DFT results

orthorhombic intermetallic YAu in Cmcm
functional: DFT-r2SCAN
Y-projected mean phonon frequency: 126 1/cm
Au-projected mean phonon frequency: 78 1/cm